DFT results

Compound  Symmetry  Case  Functional  Remark  Result
CuIn26As26I  R3m, no. 160  -  HSEsol  -  mass per unit volume 5.70 g/cm3; ΔE vs. competing phases 20 meV atom⁻¹
Sr2ScTaSi2O10  P-1, no. 2  -  HSE  -  static dielectric constant ε_0 15
rutile SnO2  -  H at an interstitial site  a hydrogen-like model (on r2SCAN+rVV10's band mass)  a hydrogen-like estimate  DD-RSH-CAM donor level of H_i below the conduction band minimum 0.03 eV; deepest defect level from the nearest band edge (DD-RSH-CAM) 0.03 eV
K2MgHfS4  I-42m, no. 121  -  HSE  -  calculated minimum direct energy gap 3.91 eV
pyrochlore Y2Hf2O7  Fd-3m  (211) surface  r²SCAN  -  surface energy 1.8 J/m²
W4SiB4  Immm  -  r²SCAN  -  mass per unit volume 14.14 g/cm3; ΔE vs. competing phases 125 meV atom⁻¹; crystal binding energy relative to isolated atoms 7.05 eV atom⁻¹; density of states at the Fermi level 0.26 per eV per atom
HfIrZn(010) slab  Cmcm, no. 63  -  r²SCAN  -  surface energy 1.8 J/m²
Co2N  Pnnm  -  r²SCAN  -  shear modulus μ 98 GPa; Young's modulus E 254 GPa